We ran HSE06+D3(BJ) on Si3GeS6Se2 (P1) and found that its bulk modulus is 18 GPa.
We ran SevenNet-0 (machine-learned potential) on CaY2InN (P4/mmm) and found that its bulk modulus is 66 GPa.
When HfV5C3N3 (P3m1) is calculated with DFT (PBEsol), the bulk modulus is 307 GPa.
When La2LuAlO6 (P21/c) is calculated with MACE-MPA-0+D3(BJ) (machine-learned potential), the bulk modulus is 176 GPa.
When RbNaCd2P2 (P4mm) is calculated with DFT (PBEsol), the bulk modulus is 27 GPa.
We ran DFT (PBEsol) on TiAuZn (P6_3/mmc) and found that its bulk modulus is 144 GPa.
We ran PET-OMAD-S (machine-learned potential) on HfWTi2C4 (R3m) and found that its bulk modulus is 264 GPa.
When La2CoNi5Cu4 (Cmmm) is calculated with PET-OMat-S (machine-learned potential), the bulk modulus is 119 GPa.